Crystal & Symmetry & Theory & Remark & Energy of mixing from Pb2SnS2Se and Pb2SnS2Te in the Imm2 structure [meV/atom] \\
\hline
Sn$_{2}$Pb$_{4}$S$_{4}$TeSe & #5 & PET-OMat-S (machine-learned potential) & doubtful: the cell and its end members may not have kept one structure & 0.598 \\